First-principles data

compound & space group & theory & result & expt. \\
\hline
Cd3GaSb3 & Pna21 & r2SCAN+rVV10 & density 6.28 g/cm³; energy above competing phases 111 meV/atom; cohesive energy 2.20 eV/atom; states at Fermi level 0.03 per eV per atom & - \\
CsW2Mo2Cl13 & C2 & r2SCAN+U+rVV10 & density 4.12 g/cm³ & - \\
K3Sc3Zr2O10 & Cm & r2SCAN+rVV10 & density 3.57 g/cm³; cohesive energy 6.42 eV/atom & - \\
Cs2MnFe2Se4 & Ibam & r2SCAN meta-GGA & density 4.90 g/cm³; energy above competing phases 7 meV/atom; cohesive energy 3.67 eV/atom & - \\
SrPa2O6 & P-31m & r2SCAN meta-GGA & density 7.00 g/cm³; cohesive energy 7.20 eV/atom & - \\
LiCr2O4 & P4122 & r2SCAN+U & density 4.28 g/cm³; energy above competing phases 88 meV/atom & - \\
LiNi2FeO4 & I-4m2 & r2SCAN+U & density 5.69 g/cm³ & - \\
NaBaPt2As2 & P-3m1 & r2SCAN meta-GGA & density 8.17 g/cm³; cohesive energy 4.15 eV/atom; states at Fermi level 0.72 per eV per atom & - \\
Dy5Ge3As & P63/mcm & GGA-PBE & density 8.41 g/cm³; energy above competing phases 94 meV/atom; states at Fermi level 0.29 per eV per atom & - \\
Ac7B2N9 & P3 & r2SCAN meta-GGA & density 8.90 g/cm³; energy above competing phases 46 meV/atom; cohesive energy 5.81 eV/atom & - \\
Ni7Pt2Al7 & R-3m & GGA-PBE & density 8.09 g/cm³; energy above competing phases 69 meV/atom; cohesive energy 4.91 eV/atom; states at Fermi level 0.53 per eV per atom & - \\
CoPtS2Br2 & R-3m & r2SCAN+rVV10 & density 6.14 g/cm³; cohesive energy 3.88 eV/atom & - \\
Nb5CoAuGa & Fmmm & r2SCAN meta-GGA & density 9.83 g/cm³; energy above competing phases 47 meV/atom; cohesive energy 5.58 eV/atom; states at Fermi level 0.92 per eV per atom & - \\
Cs2AgCuTe4 & I-4m2 & r2SCAN meta-GGA & density 5.59 g/cm³; energy above competing phases 56 meV/atom; cohesive energy 2.73 eV/atom; states at Fermi level 0.44 per eV per atom & - \\
paramelaconite (Cu4O3) & - & r2SCAN meta-GGA & density 6.06 g/cm³; energy above competing phases 13 meV/atom; cohesive energy 4.09 eV/atom & density = 6.04 g/cm³ (paramelaconite, tetragonal) \\
Ba2CuPdO4 & C2/m & r2SCAN meta-GGA & density 6.24 g/cm³; cohesive energy 4.74 eV/atom & - \\
Li2AgAl & F-43m & GGA-PBE & density 3.94 g/cm³; energy above competing phases -39 meV/atom; cohesive energy 2.55 eV/atom; states at Fermi level 0.33 per eV per atom & - \\
lithium zinc germanate & Pmn21 & r2SCAN meta-GGA & density 4.19 g/cm³; energy above competing phases -34 meV/atom; cohesive energy 4.53 eV/atom & - \\
ThPtAl & P-62m & r2SCAN meta-GGA & density 11.75 g/cm³; energy above competing phases -50 meV/atom; cohesive energy 6.23 eV/atom; states at Fermi level 0.32 per eV per atom & - \\
CsK2Au3S3 & Cmcm & r2SCAN+rVV10 & density 5.81 g/cm³; energy above competing phases 11 meV/atom; cohesive energy 3.43 eV/atom & - \\
K2RhS2 & Immm & HSE06 hybrid DFT & density 3.33 g/cm³ & - \\
Mg3ZrSe4 & R-3m & r2SCAN+rVV10 & density 4.95 g/cm³; energy above competing phases 124 meV/atom; cohesive energy 4.16 eV/atom; states at Fermi level 0.15 per eV per atom & - \\
Li5AuBi2 & I-42d & r2SCAN+rVV10 & density 7.25 g/cm³; energy above competing phases 27 meV/atom; cohesive energy 2.64 eV/atom; states at Fermi level 0.00 per eV per atom & - \\
Cs2TiCl4F2 & C2/m & r2SCAN+rVV10 & density 3.32 g/cm³; energy above competing phases 22 meV/atom; cohesive energy 4.17 eV/atom & - \\
Rb2FeF6 & I4/mmm & r2SCAN+U & density 3.69 g/cm³; energy above competing phases -27 meV/atom & - \\
Zr4TcB2As & I4/mcm & r2SCAN meta-GGA & density 7.30 g/cm³; energy above competing phases -3 meV/atom; cohesive energy 6.43 eV/atom; states at Fermi level 0.42 per eV per atom & - \\
MgWF6 & R-3 & r2SCAN+U & density 5.00 g/cm³; energy above competing phases -46 meV/atom & - \\
Li3CdZn2Sb3 & Imm2 & r2SCAN+rVV10 & density 5.26 g/cm³; energy above competing phases 13 meV/atom; cohesive energy 2.42 eV/atom & - \\
BaZnSbAs & P4/nmm & GGA-PBE & density 5.95 g/cm³; energy above competing phases 9 meV/atom; cohesive energy 2.87 eV/atom; states at Fermi level 0.12 per eV per atom & - \\
AgWF8 & P21 & r2SCAN+U & density 5.22 g/cm³; energy above competing phases 65 meV/atom & - \\
AgTcO4 & I41/amd & r2SCAN meta-GGA & density 4.85 g/cm³; energy above competing phases 41 meV/atom; cohesive energy 4.60 eV/atom & - \\
nickel tetrachloroaluminate & C2/m & r2SCAN+rVV10 & density 2.43 g/cm³; energy above competing phases 42 meV/atom; cohesive energy 3.70 eV/atom & - \\